Simulation summary

At the anisotropic Eliashberg theory in r2SCAN level, V3W6Mo2 (C2/m) shows a superconducting temperature by anisotropic Eliashberg theory in r2SCAN of 0.0 K.

According to anisotropic Eliashberg theory in r2SCAN, Zr2Nb6MoPb (P4/mmm) has a superconducting temperature by anisotropic Eliashberg theory in r2SCAN of 8.7 K.

At the anisotropic Eliashberg theory in r2SCAN level, tetragonal NdPt2B2C (I4/mmm, tetragonal) shows a superconducting temperature by anisotropic Eliashberg theory in r2SCAN of 15.6 K.